Calculated properties

We ran PBE on B2 ZrOs (remark: without LO-TO splitting) and found that its top optical phonon is 177 cm-1.